First-principles data

Within PBEsol, a (10-10)-oriented Ti<sub>3</sub>Ni<sub>3</sub>Ge<sub>2</sub>Si surface (space group No. 189) (16.0 Å thick) is found to have a surface energy σ of 2.51 J/m^2. A (1 1 0) slab of platinum germanide (PtGe<sub>2</sub>) (space group No. 58) (12.7 Å thick) was studied in PBEsol, where its surface energy σ equals 1.02 J/m^2. Within MACE-MPA-0 (machine-learned potential), the (100) surface of Zn3SSeTe (space group Imm2) (6.1 Å film) is found to have a surface energy σ of 0.28 J/m^2. A (0 0 1) slab of calcium copper phosphide (CaCu<sub>4</sub>P<sub>2</sub>) (space group No. 136) (3.7 Å thick) was studied in BLYP (remark: doubtful: it includes the strain energy of another functional's geometry), where its surface energy σ equals 0.79 J/m^2. Within r2SCAN+SOC, a (10-11) slab of HfCu<sub>2</sub> intermetallic (space group No. 191) (20.1 Å thick) (remark: doubtful: it includes the strain energy of another functional's geometry) is found to have a surface energy σ of 1.79 J/m^2. The (110) surface of Mg3Y2 (space group P4/mmm) (5.3 Å film) was studied in r2SCAN+D3(BJ)-ATM (remark: doubtful: it includes the strain energy of another functional's geometry), where its surface energy σ equals 1.03 J/m^2. Within PBEsol, the (100) surface of InGa4Sb5 (space group I-4) (4.9 Å film) is found to have a surface energy σ of 0.74 J/m^2. Within r2SCAN, a (0 0 1) slab of niobium vanadium carbide (Nb<sub>2</sub>VC<sub>2</sub>) (space group No. 12) (22.1 Å thick) is found to have a surface energy σ of 2.74 J/m^2. a (11-20)-oriented Ti<sub>4</sub>C<sub>2</sub>AsP surface (space group No. 187) (6.3 Å thick) was studied in LDA (remark: doubtful: it includes the strain energy of another functional's geometry), where its surface energy σ equals 2.58 J/m^2. The (10-10) surface of Ru5Ni (space group R32) (4.0 Å film) was studied in r2SCAN, where its surface energy σ equals 3.16 J/m^2. A (1 0 0) slab of tantalum niobium carbide (TaNb<sub>2</sub>C<sub>3</sub>) (space group No. 129) (7.9 Å thick) was studied in SG4 (remark: doubtful: it includes the strain energy of another functional's geometry), where its surface energy σ equals 3.57 J/m^2. Within MACE-MPA-0 (machine-learned potential), a (1 0 0)-oriented Sr<sub>2</sub>Cu<sub>2</sub>CoO<sub>2</sub>S<sub>2</sub> surface (space group No. 139) (5.7 Å thick) is found to have a surface energy σ of 0.65 J/m^2. Within r2SCAN+D3(BJ)-ATM, a (0 0 1) slab of potassium uranium oxide (K<sub>2</sub>UO<sub>4</sub>) (space group No. 139) (13.2 Å thick) is found to have a surface energy σ of 0.32 J/m^2. Within HSE06, a (1 0 1) slab of Sc<sub>4</sub>ZrAg intermetallic (space group No. 123) (9.3 Å thick) (remark: doubtful: it includes the strain energy of another functional's geometry) is found to have a surface energy σ of 1.42 J/m^2. Within PBEsol, a (0 1 0) slab of Cu<sub>4</sub>ZnAl intermetallic (space group No. 12) (3.5 Å thick) is found to have a surface energy σ of 1.72 J/m^2. Within r2SCAN+D3(BJ)-ATM, a (0 1 0) slab of niobium vanadium carbide (NbVC) (space group No. 12) (6.0 Å thick) (remark: doubtful: it includes the strain energy of another functional's geometry) is found to have a surface energy σ of 3.40 J/m^2. A (1 0 0) slab of LiSrBi intermetallic (space group No. 129) (7.2 Å thick) was studied in PBEsol+D3(BJ) (remark: doubtful: it includes the strain energy of another functional's geometry), where its surface energy σ equals 1.04 J/m^2. The (100) surface of Ca6ZnGa (space group I4/mmm) (13.1 Å film) was studied in PBEsol, where its surface energy σ equals 0.62 J/m^2. Within r2SCAN+D4, a (11-20) slab of uranium bismuth oxide (UBi<sub>2</sub>O<sub>6</sub>) (space group No. 164) (7.7 Å thick) (remark: doubtful: it includes the strain energy of another functional's geometry) is found to have a surface energy σ of 0.70 J/m^2. a (11-20)-oriented Ba<sub>2</sub>PI surface (space group No. 166) (7.0 Å thick) was studied in r2SCAN, where its surface energy σ equals 0.60 J/m^2. Within r2SCAN, a (11-20)-oriented ordered Cd<sub>0.8</sub>Zn<sub>0.2</sub>Se<sub>0.2</sub>Te<sub>0.8</sub> surface (space group No. 160) (8.9 Å thick) is found to have a surface energy σ of 0.26 J/m^2. Within TM, the (100) surface of MgAg2Cu (space group I4/mmm) (4.0 Å film) (remark: doubtful: it includes the strain energy of another functional's geometry) is found to have a surface energy σ of 1.29 J/m^2. Within PBEsol, the (001) surface of CeSb (space group Fm-3m) (15.7 Å film) (remark: doubtful) is found to have a surface energy σ of 0.70 J/m^2. A (1 0 0) slab of indium aluminum nitride (In<sub>2</sub>AlN<sub>3</sub>) (space group No. 119) (10.1 Å thick) was studied in LDA (remark: doubtful: it includes the strain energy of another functional's geometry), where its surface energy σ equals 1.82 J/m^2.